unsupported 7-cation-layer ZrO2 (001) slab cleaved from the monoclinic P21/c phase, unpassivated by one-shot HSE06 on r2SCAN+rVV10 orbitals and geometries (remark: not checked against measurements; the k-mesh can miss a band edge) -> ionisation energy (mean of both faces) 8.07 eV, electron affinity (mean of both faces) 2.92 eV, calculated band gap (counting any surface states) 5.15 eV
a free-standing (100) film of 6 cation layers cut from antipolar orthorhombic (Pbca) HfO2, indexed on a 10.0 × 5.2 × 5.0 Å cell, with 1 × (O replaced by 2 Cl) on each face per 26 Å² cell by HSE06 on r2SCAN+rVV10 geometries (remark: not checked against measurements; the k-mesh can miss a band edge) -> ionisation energy (mean of both faces) 8.32 eV, electron affinity (mean of both faces) 3.79 eV, calculated band gap (counting any surface states) 4.53 eV